Calculated properties

We ran ωB97M-V//ωB97X-D3(BJ) (ωB97X-V for some structures) on the gas-phase reaction MoOCl4 + SiH(OSiH3)3 → MoO(Si(OSiH3)3)Cl3 + HCl (second reactant: a molecular model of a hydride; surface modeled: silica) and found that its Eckart tunneling correction factor for the highest transition state at 100 °C is 1.7, its Eckart tunneling correction factor for the highest transition state at 200 °C is 1.4, its Eckart tunneling correction factor for the highest transition state at 300 °C is 1.2 and its Eckart tunneling correction factor for the highest transition state at 400 °C is 1.2.
When the reaction GaH2Br(g) + e⁻ → GaHBr⁺(g) + H(g) + 2e⁻ is calculated with B2GP-PLYP-D3(BJ)//ωB97X-D3(BJ) (remark: not checked against measurements), the reaction threshold energy from thermochemistry at 0 K is 10.56 eV.
When the gas-phase dissociation PGMEA⁻ (in loosely held pieces) → CH3CHOC(O)CH3⁻ + CH2OMe (parent molecule: 1-methoxy-2-propyl acetate) is calculated with ωB97M-V//ωB97X-D3(BJ) (remark: not checked against measurements; the ion is at best metastable), the energy change on dissociation at 0 K is 2.96 eV.
We ran HSE06 ΔSCF on r2SCAN geometries on the (C_O + Va_O) complex in ordered Hf0.5Zr0.5O2 in Pc (polar orthorhombic phase, Hf and Zr in alternate (001) planes, charge 0, on the O site with 2 Zr at 2.03 to 2.16 Å and 1 Hf at 2.13 Å and the O site with 2 Zr at 2.04 to 2.16 Å and 1 Hf at 2.13 Å, atom: C with 2 Zr at 2.11 to 2.18 Å, 2 Hf at 2.20 to 2.32 Å and 2 O at 2.63 to 2.67 Å, part of the defect) (remark: such values missed their lab check) and found that its C 1s core-level binding energy shift relative to substitutional C on the O site in charge state -2 is 1.20 eV.
We ran transition-state theory on optB88-vdW//r2SCAN+rVV10 on the reaction O-H* + MoO2Br2 → O-MoO2Br* + HBr on amorphous SiO2 with a methylated surface, used as a model of SiOCH, having 2.8 Si-CH3 and 1.4 OH per square nanometer (cell footprint 1.45 nm², gas pressure set to 10 Pa) (remark: r2SCAN+rVV10 missed its lab check on sticking probabilities; one patch of a glass that a learned potential made; the slab may have a lower form) and found that its base-10 logarithm of the per-site net rate in s⁻¹ at 150 °C, assuming no competing reactions is -1.5, its base-10 logarithm of the per-site net rate in s⁻¹ at 250 °C, assuming no competing reactions is -1.5, its base-10 logarithm of the per-site net rate in s⁻¹ at 350 °C, assuming no competing reactions is -1.5 and its base-10 logarithm of the per-site net rate in s⁻¹ at 450 °C, assuming no competing reactions is -1.4.
When buckhornite (AuBiPb2S3Te2) (crystal structure from r2SCAN, cell edges a, c, b in order of increasing length) is calculated with HSE06 + Boltzmann transport with a constant mean free path (remark: not checked against measurements; without dispersion, so weakly bound layers or chains may lie too far apart), the three-axis-averaged transverse orbital Δρ/ρ(0) at Bℓ = 100 T nm (ℓ the mean free path) is 1.4 %, the three-axis-averaged transverse orbital Δρ/ρ(0) at Bℓ = 1000 T nm (ℓ the mean free path) is 73 %, the longitudinal orbital magnetoresistance Δρ/ρ at Bℓ = 100 T nm, averaged over three axes is 0.29 % and the longitudinal orbital magnetoresistance Δρ/ρ at Bℓ = 1000 T nm, averaged over three axes is 3.4 %.
We ran HSE06 ΔSCF on an O atom (bonded to 2 Si at 1.62 to 1.64 Å with an angle of 132°; 4.3 Å from the defect's centre; 5.4 Å into the amorphous SiO2 from the interface) at an O vacancy (charge +2; 4.0 Å into the amorphous SiO2 from the interface) in a stack of heterostructure of SiO2 on 4H-SiC with (11-20) substrate orientation (remark: atoms' shifts narrowly missed their lab check; one small model of the interface; not converged with the cell's size) and found that its O 1s XPS peak shift toward higher binding energy from the average position inside the amorphous SiO2 before the defect is introduced is 1.03 eV.
We ran r2SCAN+rVV10 on the removal of one surface atom as CuH(g) on Cu(110) surface carrying 5.6 adsorbed hydrogen atoms per nm², with no termination before adsorption (0.72 nm² surface cell) (remark: not checked against measurements; an upper bound) and found that its energy required for removal at the least strongly held site found, any ligands being taken from the surface is 4.11 eV.
We ran r2SCAN+rVV10//rev-vdW-DF2 on the reaction MoO2Br2* + B* → MoO2Br* + BBr* on Mo(110) precovered with 23.2 B per nm² (1.12 nm² cell) (remark: the same calculation in rev-vdW-DF2 missed its lab check on clean surfaces' barriers; only an estimate, as no saddle converged) and found that its Ea relative to separately adsorbed reactants is 0.21 eV.
When adsorbed C2H6 on the hydroxylated (-111) surface of monoclinic HfO2, with 2.3 terminal and 2.3 bridging OH groups per nm² (adsorbed without dissociation, 0.76/nm²) is calculated with r2SCAN+rVV10, the surface deformation energy is 0.02 eV, the deformation energy of the adsorbate is 0.02 eV, the interaction energy between the distorted adsorbate and distorted surface is -0.43 eV and the adsorption energy contribution from nonlocal vdW correlation is -0.22 eV.
When the decomposition of the HF adsorbate to F and H adatoms on tungsten (110) is calculated with optB88-vdW//rev-vdW-DF2 (remark: not checked against measurements), the reaction energy at infinite separation of the adsorbed species is -1.64 eV.
When a regular Si-Si bond near the nitrided SiO2/Si(001) interface (1.2 Å into the Si from interface 1, total charge 0, reaction: Si-Si + NH3 → Si-NH2 + H-Si) is calculated with DFT-HSE06 (remark: one path at one site in one model; not checked against measurements), the energy of the initial state with respect to the neutral site plus free NH3 is 0.22 eV, the TS energy referenced to the separated reactants, neutral site and gas-phase NH3 is 2.36 eV and the FS energy referenced to the separated reactants, neutral site and gas-phase NH3 is 0.94 eV.